## monoclinic PdPtSe4 in P21/c, superlattice, 1/1 stacking
GGA-PBEsol results
E_form: -0.27 eV/atom

## rhombohedral CaPdAlGe in R3m
PET-OMat-S (machine-learned potential) results
E_form: -0.62 eV/atom

## AgCu3Au3In in P3m1, 2 + 2 superlattice
TM results
remark: doubtful: it includes the strain energy of another functional's geometry
E_form: -0.01 eV/atom

## Bi2TaVO8 in I-4m2, 1 + 1 superlattice
GGA-PBEsol results
E_form: -2.08 eV/atom